DFT results

Calculations on tetragonal calcium bismuth arsenide (Ca4BiAs) in I4mm, no. 107 (at 0.5 GPa) with PBEsol yield a relative volume change of -1.318 %.